Q: What does r²SCAN+rVV10 give for an AgMg (110) coating on ζ-Fe2N-type Mo2C (110)?
A: The work of separation is 2.54 J/m², the work of adhesion (at most twice the metal's surface energy) is 2.18 J/m², the contact angle is 0 degrees and the spacing is 1.99 Å.

Q: What does r²SCAN+rVV10 give for the PtP2 (100)/Ba2ZnN2 (001) interface?
A: The work of separation is 1.35 J/m², the shortest distance across is 1.68 Å and the interface dipole is 4.43 eV.

Q: What does r²SCAN+rVV10 give for Fm-3m Al(111) on P63/mmc MgMoN2(0001) (remark: this method failed a lab check: work of separation)?
A: The work of separation is 1.43 J/m².

Q: What does r²SCAN+rVV10 give for a W (110) coating on rock salt-type MgO (110) (remark: this method failed a lab check: a work of adhesion's change between two substrates)?
A: The work of separation is 2.06 J/m², the work of adhesion (at most twice the metal's surface energy) is 2.06 J/m² and the contact angle is 118 degrees.

Task: estimate the r²SCAN+rVV10 result for the Sr3Sn2O7 (100)/NaCl (100) interface.
Answer: work of separation 0.87 J/m², shortest distance across 2.42 Å and interface dipole -1.25 eV

Q: What does r²SCAN+rVV10 give for R-3m CdCN2(01-12) on P42/mbc PdSe(110)?
A: The work of separation is 0.31 J/m² and the shortest distance across is 2.73 Å.

Q: What does r²SCAN+rVV10 give for the LaP (100)/MgF2 (100) interface?
A: The work of separation is 0.45 J/m², the shortest distance across is 2.56 Å and the interface dipole is -0.33 eV.

Q: What does r²SCAN+rVV10 give for I4/mcm Mo2B(001) on Pm-3m NiAl(110)?
A: The work of separation is 4.14 J/m², the shortest distance across is 2.49 Å and the contact potential is 0.03 eV.